We ran r2SCAN on CaSrGaSi (space group #38) and found that its mean atomic volume is 27 Å³ per atom.
When 1T-SnSe<sub>2</sub> (space group #164) ((0001) plane strained biaxially by +3%) is calculated with r2SCAN+D3(BJ), the frequency of the lowest Γ-point optical mode (negative values denote imaginary frequencies) is 125.1 cm⁻¹.
When tetragonal KN3 (space group I4/mcm) (-3% uniaxial strain along [100]) is calculated with PBEsol, the frequency of the lowest Γ-point optical mode (negative values denote imaginary frequencies) is 95.25 cm⁻¹, the orientationally averaged electronic relative permittivity ε<sub>r</sub>,∞ is 2.621 and the directionally averaged long-wavelength refractive index is 1.619. Experiment gives unstrained KN3 (I4/mcm) an electronic permittivity of 2.3.
When orthorhombic NiGe (space group Pnma) is calculated with HISS, the calculated band gap E<sub>g</sub> is 0.0 eV.
We ran r2SCAN on FrRb<sub>3</sub>I<sub>4</sub> (space group #65) and found that its E<sub>form</sub> is -1.8 eV per atom.
We ran r2SCAN on Pd4InGa3Sn4 (space group P-43m) and found that its E<sub>form</sub> is -0.4 eV per atom.
When Ba3La (space group Pmm2) (on the lattice of Ba3Sr) is calculated with HSE06 (remark: doubtful), the average electron speed at the Fermi level is 1.885 10⁵ m/s.
When Lu<sub>2</sub>O<sub>2</sub>S (space group #194) is calculated with r2SCAN, the mean atomic volume is 16 Å³ per atom.
We ran PET-OMAD-S (machine-learned potential) on HfZr<sub>3</sub>Ag<sub>2</sub> (space group #99) and found that its C44 is 62.50 GPa, its isotropic Poisson ratio (VRH) is 0.346, its polycrystalline longitudinal sound velocity is 4.044 km s⁻¹, its transverse sound velocity v<sub>t</sub> of the polycrystalline aggregate is 1.960 km s⁻¹ and its Debye temperature (elastic) is 239.9 K.
When Na<sub>4</sub>SiCN<sub>4</sub> (space group #12) is calculated with PET-MAD-S 1.6 (machine-learned potential), the bulk modulus B<sub>0</sub> is 41 GPa.
When BaPd<sub>4</sub>O<sub>8</sub> (space group #166) is calculated with r2SCAN (remark: doubtful: a missing or small moment may come from starting with too little spin, or none), the N(E) within ~0.4 eV of E<sub>F</sub> is 0.812 states/eV per atom.
We ran AM05 on Sc<sub>3</sub>Zn<sub>2</sub>Ga (space group #164) and found that its E<sub>form</sub> is -0.5 eV per atom.